Simulation summary

Ba₂S₃Y, film with its surfaces parallel to the (010) planes, slab thickness of about 13 Å, surface indexed in the ordered cell | HSE06 hybrid DFT | DOS within ~0.2 eV of EF 0.334 states/eV per atom
In₂Ni₄Sr (I4/mcm, #140), (101) surface, film thickness 13.8 Å | HSE06 hybrid DFT | DOS within ~0.2 eV of EF 0.528 states/eV per atom
C₄Ge₃Si₇ (P1, #1) | DFT-LDA | DOS within ~0.4 eV of EF 0.145 states/eV per atom
GaInK₂Te₄ (I4̄, #82) | DFT (PBEsol) | mh* (harmonic average over directions) 0.400 m_0 | highest zone-center phonon frequency of the computed cell 214.2 cm-1